DFT results

La5CuBi3 (P63/mcm), (0001) surface | PBEsol | work function Φ: 2.71 eV